gas-phase dissociative ionization e⁻ + GeHMe2 → GeHMe + CH3⁺ + 2 e⁻ by ωB97M-V//ωB97X-D3(BJ) (remark: not checked against measurements) -> thermochemical threshold at 0 K 11.80 eV
the gas-phase dissociative ionization e⁻ + P(SiH3) → P⁺ + SiH3 + 2 e⁻ by B2GP-PLYP-D3(BJ)//ωB97X-D3(BJ) (remark: not checked against measurements) -> thermochemical threshold at 0 K 12.94 eV
LuPd2Si2 [I4/mmm], averaged over orientations, single crystal with fully diffuse surfaces by r²SCAN + a Boltzmann size-effect model (remark: not checked against measurements; its bulk resistivity comes from a calculation that missed its lab check) -> ρ(295 K) of a square wire, w = h = 5 nm 42.7 μΩ cm, ρ(295 K) of a square wire, w = h = 10 nm 30.1 μΩ cm, ρ(295 K) of a square wire, w = h = 20 nm 23.8 μΩ cm, ρ(295 K) of a square wire, w = h = 50 nm 20.1 μΩ cm
aqueous conversion of [FeCl5(H2O)]²⁻ (octahedral, sextet) to [FeCl5]²⁻ (trigonal bipyramidal, sextet), balanced by liquid water by PBE0-D3(BJ)/SMD//B3LYP-D4 with no outer waters (remark: not checked against measurements) -> change in standard Gibbs free energy at 25 °C -18.3 kJ mol⁻¹
the reaction SiBrCl3* → SiCl3* + Br* on Si-terminated tetragonal WSi2(112) by harmonic transition-state theory on RPBE//rev-vdW-DF2 -> log10 of the reverse reaction rate per site in s⁻¹ at unit coverages and 300 °C -6.6, base-10 logarithm of the reactive sticking coefficient at 300 °C -12.1
the reaction Ni(tmeda)Cl2(g) + 6 SiH3Cl(g) → NiSi2(s) + tmeda(g) + 4 SiCl2(g) + 9 H2(g), tmeda: tetramethylethylenediamine by ωB97M(2) with measured sublimation enthalpies and rev-vdW-DF2's formation energy of the solid (remark: the same calculation in ωB97M-V missed its lab check) -> ΔH_rxn(298 K) 4.36 eV
gaseous HfI4, name: hafnium tetraiodide by ωB97M-V//ωB97X-D3(BJ) (remark: not checked against measurements; probably a little low, as the bonds to iodine come out too short) -> vertical electron affinity 1.40 eV, VDE (anion) 2.09 eV
an isolated pair of neutral Al and Ir atoms, lowest electronic state found by scalar-relativistic r²SCAN -> energy gap between the two lowest electronic configurations found at 0.3 Å 0.27 eV, energy gap between the two lowest electronic configurations found at 0.35 Å 0.76 eV, energy gap between the two lowest electronic configurations found at 0.4 Å 0.03 eV, energy gap between the two lowest electronic configurations found at 0.5 Å 0.64 eV, energy gap between the two lowest electronic configurations found at 0.6 Å 0.64 eV, energy gap between the two lowest electronic configurations found at 0.7 Å 0.03 eV
WCl5 adsorption on Si(100)-2×1 with a single F on each atom of every dimer, coverage 0.85 per nm², intact by ωB97M-V//r²SCAN+rVV10 (remark: not checked against measurements) -> ΔE_ads (negative means binding) -0.84 eV
In-substituted Si3Ge (P-4m2, 4.17% of the Si sublattice, dopant concentration 1.5×10²¹ cm⁻³), ordered alloy, periodic array of neutral dopants, site beside 2 Si and 2 Ge, at the undoped r2SCAN lattice, a competing form, moved to the site beside 4 Si, site symmetry -42m by r²SCAN (remark: not checked against measurements) -> energy relative to the preferred form with site symmetry mm2 0.17 eV, avg. NN bond length at the In atom 2.519 Å, In offset from the regular lattice position 0.00 Å
low-cristobalite SiO2(101) with 4.9 single silanol groups per square nanometre, reaction O-Hf(C5H5)(NMe2)2* → O-Hf(C5H5)(NMeCH2)* + HNMe2 (hydrogen transfer between ligands; following O-H* + HfCp(NMe2)3 → O-Hf(C5H5)(NMe2)2* + HNMe2; the grafted Hf is bonded to one O of the surface), 1.63 nm² cell by r²SCAN+rVV10 -> zero-point vibrational energy correction to the barrier height -0.13 eV
VSi2 [P6_222], vacancy on the Si sublattice by RPBE (remark: the same calculation in r2SCAN missed its lab check on diffusion in compounds) -> E_f,eff (300 °C, stoichiometric composition) 1.92 eV
otherwise H-covered Ge(001)-2×1, reaction Cl* + H* → HCl(g) (recombinative desorption) with one atom from each of two neighbouring top atoms that aren't dimerised (GeH-Cl and GeH-H), 2.56 nm² cell by rev-vdW-DF2//r²SCAN+rVV10 (remark: not checked against measurements) -> ΔE to the non-interacting products (reaction energy) 0.50 eV, energy change of reaction up to the adsorbed products 0.35 eV, product desorption energy 0.14 eV
gas-phase reaction Zn(iPr-amd)(C2H5) → Zn(C2H5) + iPr-amd, iPr-amd: N,N'-diisopropylacetamidinate by a collision-limit estimate on PBE0-D3(BJ) with Lindemann falloff (remark: not checked against measurements) -> log10 of the upper limit to the rate constant in s⁻¹ at 300 °C in 100 Pa of N2 -11.3
monoclinic HfO2 [P21/c], P on O's site, on the 4e site with 3 Hf + 1 O neighbours at a mean 2.19 Å by G₀W₀@r²SCAN + r²SCAN relaxation energies (remark: an unsure finite-size correction; the host's gap may be too narrow; not converged with the cell's size; not checked against measurements) -> trap level E_t − E_v (5+/3+) 2.57 eV
gas-phase dissociative electron attachment e⁻ + TiCp(OMe)2 → TiCp(OMe) + OCH3⁻ by ωB97M-V//ωB97X-D3(BJ) (remark: not checked against measurements) -> thermochemical threshold at 0 K 2.87 eV
amorphous InGaZnO4 (cooled at 270 K/ps) by r²SCAN (remark: a learned potential made the glass) -> share of Zn atoms that are 3-coordinate 4 %, share of Zn atoms that are 4-coordinate 78 %, share of Zn atoms that are 5-coordinate 17 %, share of Zn atoms that are 6-coordinate 2 %
β-Si3N4(0001) with 6.0 NH2 and 6.0 NH per nm², N atom (in C6H16HfN2; bonded to 2 C and Hf; one of 2 alike) of the adsorbed product of the step N-H* + N-Hf(NEtMe)3* → (N)2Hf(NEtMe)2* + HNEtMe (earlier: Hf(NEtMe)4 binds at N-H and loses NEtMe as HNEtMe), coverage 0.67 per nm² by HSE06 ΔSCF on r²SCAN+rVV10 geometries (remark: not checked against measurements; the product may have lower forms) -> change in N 1s binding energy from its value for N bonded to 2 C and one Hf in tetrakis(ethylmethylamido)hafnium(IV) vapour -1.33 eV
HBr-adsorbed InP(110) (surface density 6.1 HBr nm⁻², no preadsorbed species), removal of one surface atom as InBr3(g), 1.47 nm² cell by RPBE//r²SCAN+rVV10 (remark: not checked against measurements; a rebuilt layer, which a real surface needn't reach; an upper bound) -> removal energy at the easiest site found, with any ligands taken from the surface 0.45 eV
gas-phase reaction InH(NMe2)2 → InH(NMe2) + NMe2 by PBE0-D3(BJ) (remark: not checked against measurements) -> bond-breaking enthalpy at 298 K 229.2 kJ mol⁻¹, ΔS_rxn at 298 K and 1 bar 185 J/(mol K)
gaseous dimanganese decacarbonyl (Mn2(CO)10), O atom (bonded to C; one of 10 alike), isolated molecule by RPBE ΔSCF on r²SCAN+rVV10 geometries (remark: its lab check passed, but lacked some of these elements) -> O 1s photoelectron peak position on a vacuum-referenced binding-energy scale calibrated with one experimental line 539.63 eV, O 1s chemical shift referenced to the oxygen atom bonded to 2 H in the free H2O molecule -0.27 eV
rutile TiO2 with 2 Nd_Ti and 1 V_O per 12-f.u. cell, lowest arrangement found, stress-free, space group P1, the ideal rutile cell's axes a ≤ b by LDA (remark: not checked against measurements; the rutile cell is partly reconstructed; the rutile cell can't hold a distortion that may lower it) -> lattice parameter a 4.473 Å, b-axis length 4.618 Å, c-axis lattice constant 3.112 Å, V per formula unit 31.97 Å³, maximum absolute deviation of the lattice angles α, β, γ from 90° 4.3 °
rhombohedral perovskite AlLaO3, diffusion of interstitial F, path: the lowest for long-range travel, charge -1 by r²SCAN (remark: rough, as the host's stress is far from linear; a rival form or path lies close; depends on the cell's size; not checked against measurements) -> volume of migration, defined as +∂E_m/∂p 5.7 Å³, dE_m/dε for in-plane biaxial strain, (001) plane (ε > 0 in tension) -398 meV/%, min. dE_m/dε over orientations (uniaxial stress ∥ [100], tensile ε > 0) -204 meV/%, upper limit over orientations of the slope of hopping barrier versus tensile strain, uniaxial loading along [100] 68 meV/%
gaseous Co(OAc)2 by r²SCAN-D4//PBE0-D3(BJ) -> energy of the doublet relative to the quartet 19.3 kJ/mol
single gas-phase pair of neutral P and W atoms, lowest electronic state found, classical scattering by the repulsive part of the potential, P striking W at rest, by laboratory energy by scalar-relativistic r²SCAN (remark: not checked against measurements) -> nuclear stopping cross section at 117 eV 115 eV Å², nuclear stopping cross section at 351 eV 213 eV Å², nuclear stopping cross section at 1168 eV 372 eV Å², nuclear stopping cross section at 3505 eV 572 eV Å²
amorphous TiO2 with 4.1 OH/nm², reaction O-[C6H11]* + Hf(NMe2)4 → O-Hf(NMe2)3* + [C6H11]NMe2 (Hf(NMe2)4 = tetrakis(dimethylamido)hafnium) at a full inhibitor layer of 3-hexyne (bound by hexyne + H* → C6H11*; 2.7 per nm²), 1.46 nm² cell, gas at 10 Pa by transition-state theory on rev-vdW-DF2//r²SCAN+rVV10 (remark: not checked against measurements; one patch of a glass that a learned potential made; with estimated vibrations) -> log10[k(250 °C)/s⁻¹] for the adsorbed precursor state reacting -0.6
electron-induced cleavage of a free Mo(CO)3(NH3) molecule into neutral Mo(CO)2(NH3), the CO⁺ fragment ion and 2 outgoing electrons by r²SCAN-D4//ωB97X-D3(BJ) (remark: not checked against measurements; a ground state's spin is unsure) -> thermochemical threshold at 0 K 16.71 eV
symmetric [1-100] tilt GB on the (11-24) plane in hcp Os by r²SCAN (remark: not checked against measurements) -> work of separation relative to the crystal's relaxed free surfaces 6.13 J m-2, work of separation of the perfect crystal along the grain boundary planes 8.54 J m-2
an adlayer of CH3O on Si-terminated NbSi2(10-12), 1.53 nm² cell by r²SCAN+rVV10//rev-vdW-DF2 (remark: not checked against measurements) -> average formation energy ΔE_form per adsorbed species at 0.7 adsorbates/nm², with gaseous CH4, H2O and H2 as references -0.29 eV, average formation energy ΔE_form per adsorbed species at 2.6 adsorbates/nm², with gaseous CH4, H2O and H2 as references -0.20 eV, average formation energy ΔE_form per adsorbed species at 3.9 adsorbates/nm², with gaseous CH4, H2O and H2 as references -0.13 eV
HCOOH(ads) → HCO(ads) + OH(ads) on Cl-covered Mo(110), initial Cl coverage 5.3 atoms nm⁻², 1.12 nm² cell by RPBE//rev-vdW-DF2 (remark: not checked against measurements; the layer rearranges into a higher form than its reference, and a lower one may exist) -> energy of reaction with all species adsorbed separately -1.18 eV
single gas-phase pair of neutral Mg and Br atoms, lowest electronic state found, head-on collision, by centre-of-mass energy by scalar-relativistic LDA (remark: not checked against measurements) -> distance of closest approach at 1 eV 1.732 Å, distance of closest approach at 3 eV 1.653 Å, distance of closest approach at 10 eV 1.479 Å, distance of closest approach at 30 eV 1.236 Å, distance of closest approach at 100 eV 0.926 Å, distance of closest approach at 1000 eV 0.4736 Å
a-GaZnO (Ga:Zn = 5:1), O atom (bonded to 3 Ga; 2.70 Å from the defect) at an O vacancy holding one H (charge +1; as H on metal; the missing O was bonded to 3 Ga; nearest metals Ga at 1.8 Å, Ga at 2.0 Å, Ga at 2.0 Å, Zn at 3.2 Å and Ga at 3.4 Å) by r²SCAN (remark: not checked against measurements; a learned potential made the glass; includes a lasting rearrangement of the glass; without the cell's charged background, about 0.2 eV higher per unit of positive charge; with the core hole its sign may differ) -> O 1s XPS binding energy shift (initial-state approximation) referenced to the mean of all O sites in the defect-free film 0.13 eV, O 1s binding energy shift in the initial-state approximation, relative to the same atom without the defect 0.09 eV